First-principles data

compound; system; method; contribution of cobalt 4s atomic orbitals to the molecular orbital holding the excess electron in the relaxed anion [%]; fraction of the excess-electron orbital not spanned by the occupied free-atom shells at the anion equilibrium geometry [%]; RMS radius of the excess-electron orbital in the relaxed anion [angstrom]
gaseous Co(SiCl3)(CO)3; name: tricarbonyl(trichlorosilyl)cobalt; ωB97M-V//ωB97X-D3(BJ); 4; 5; 1.9